Calculated properties

| formula | symmetry | system | functional | remark | ionization energy [eV] |
|---|---|---|---|---|---|
| GeSi2Sn | P3m1 | (11-20) surface, film thickness: 8.2 Å, termination: H | rVV10 | - | 4.85 |
| CdSe2Zn | R3m | (11-20) surface, 6.1 Å thick film | DFT-LDA | - | 5.80 |
| Al3GaN4 | - | 2D sheet | HSE06 hybrid DFT | - | 6.04 |
| BGeLiO4 | I-4 | (100) surface, 6.8 Å thick film | r2SCAN meta-GGA | - | 5.91 |
| half-Heusler ScPdSb | F-43m | (110) surface, 4.4 Å film | r2SCAN meta-GGA | - | 4.09 |
| HfSSe5Sn2 | Cm | 2D sheet, 1-layer | DFT-LDA | doubtful | 6.07 |
| TeSeO6 | C2 | sheet, 2 layers | PBE+D3(BJ) | - | 9.10 |
| Pb5Se4Te | C2/m | (100) surface, 12.6 Å thick film | HSE06@PBE | - | 4.91 |